{"compound": "elemental tantalum", "space_group": "Im3̄m, cubic", "method": "revPBE+SOC", "density of states N(E) averaged over approximately EF ± 0.2 eV [states/eV per atom]": 1.402, "mean Fermi velocity ⟨vF⟩ [10⁵ m/s]": 5.722}
{"compound": "tricobalt boride (0 1 0)", "space_group": "Pnma, orthorhombic", "system": "d_slab = 9.8 Å", "method": "DFT-LDA", "remark": "doubtful: it includes the strain energy of another functional's geometry", "specific surface energy [J m-2]": 3.8}